DFT results

Within DFT (r2SCAN), Al3Be2PdTh3 (P-62m) is found to have a total magnetic moment per atom of 0.00 Bohr magnetons per atom.
Within r2SCAN+rVV10, Pd6Te2Tl (I4mm) is found to have a total magnetic moment per atom of 0.00 Bohr magnetons per atom.
Within hybrid DFT (HSE06), corundum-type dirhodium trioxide is found to have a total magnetic moment per atom of 0.00 Bohr magnetons per atom.
Cl8ThTi (C2) was studied in r2SCAN+rVV10, where its total magnetic moment per atom equals 0.00 Bohr magnetons per atom.
Within DFT (r2SCAN), LuO7Si2Tl (C2) is found to have a total magnetic moment per atom of 0.00 Bohr magnetons per atom.
InPt2Zr (Fm-3m) was studied in DFT (r2SCAN), where its total magnetic moment per atom equals 0.00 Bohr magnetons per atom.
Within r2SCAN+rVV10, Cl4OsSc4 (C2/c) is found to have a total magnetic moment per atom of 0.00 Bohr magnetons per atom.
Within DFT (r2SCAN), Al3Ba2Mg (R-3m) is found to have a total magnetic moment per atom of 0.00 Bohr magnetons per atom.
Cu2NaS2 (R-3m) was studied in DFT (r2SCAN), where its total magnetic moment per atom equals 0.00 Bohr magnetons per atom.
F6I2Mo (Cmmm) was studied in optB86b-vdW, where its total magnetic moment per atom equals 0.00 Bohr magnetons per atom.
BaO4SrTi (I4mm) was studied in r2SCAN+rVV10, where its total magnetic moment per atom equals 0.00 Bohr magnetons per atom.
Within r2SCAN+rVV10, D022 hafnium trialuminide is found to have a total magnetic moment per atom of 0.00 Bohr magnetons per atom.
Within DFT (r2SCAN), Al2Pt2Y (P4/nmm) is found to have a total magnetic moment per atom of 0.00 Bohr magnetons per atom.
Within DFT (r2SCAN), Ca2Ge3 (P4/mbm) is found to have a total magnetic moment per atom of 0.00 Bohr magnetons per atom.
Within DFT (r2SCAN), rubidium niobate (RbNbO3) (P-1) is found to have a total magnetic moment per atom of 0.00 Bohr magnetons per atom.
Within r2SCAN+rVV10, trimagnesium diphosphide (Mg3P2) (P-3m1) is found to have a total magnetic moment per atom of 0.00 Bohr magnetons per atom.
Within DFT (r2SCAN), LaCH (C2/m) is found to have a total magnetic moment per atom of 0.00 Bohr magnetons per atom.
Cl6Fr2Hf (Fm-3m) was studied in DFT (r2SCAN), where its total magnetic moment per atom equals 0.00 Bohr magnetons per atom.
Within r2SCAN+rVV10, AuRbSe (Pmma) is found to have a total magnetic moment per atom of 0.00 Bohr magnetons per atom.
Within DFT (r2SCAN), rock-salt scandium monoselenide is found to have a total magnetic moment per atom of 0.00 Bohr magnetons per atom.
AlB2P3O12 (P1) was studied in DFT (r2SCAN), where its total magnetic moment per atom equals 0.00 Bohr magnetons per atom.
H2LiPd (P4/mmm) was studied in DFT (PBEsol), where its total magnetic moment per atom equals 0.00 Bohr magnetons per atom.
NdPtSb (P63mc) was studied in r2SCAN+rVV10 (remark: 4f moments left out), where its total magnetic moment per atom equals 0.00 Bohr magnetons per atom.
Within DFT (r2SCAN), N3SrTi2 (Immm) is found to have a total magnetic moment per atom of 0.00 Bohr magnetons per atom.